Calculated properties

Al₀.₂₅Ga₀.₇₅N(0001)–Al₂O₃ interface structure, Al atom (bonded to 4 O at 1.69 to 1.79 Å; 4.5 Å into the amorphous Al2O3 from the interface at the Ga face (0001) of Al0.25Ga0.75N) in a stack | HSE (remark: one small model of the interface; the glass has partly ordered) | ground-state IAO charge of Al: 1.33 e